Computed values

beta-silicon nitride, Se atom occupying a N lattice site, charge +2, spin 1/2, on the N site with 3 Si at a mean 1.73 Å, about C3h symmetry, nucleus: Se with 3 Si at 2.25 Å, part of the defect and with the most spin by r²SCAN on HSE06 geometries (remark: the isotropic part lacks core polarization; in a test radical the isotropic part was over 25% off the all-electron value) => isotropic ⁷⁷Se hyperfine coupling constant 174 MHz, anisotropic ⁷⁷Se hyperfine coupling constant b (A∥ = a + 2b) 310 MHz
diamond cubic silicon, substitutional Se neighboring substitutional In, charge 0, spin 1/2, about C3v symmetry, nucleus: Se with 3 Si at 2.48 Å and 1 In at 2.74 Å, part of the defect, 2.48 Å from the atom with the most spin by DD-PBE0 on HSE06 geometries (remark: probably depends on the cell's size; the isotropic part lacks core polarization) => isotropic ⁷⁷Se hyperfine coupling constant 1221 MHz, anisotropic ⁷⁷Se hyperfine coupling constant b (A∥ = a + 2b) 11.7 MHz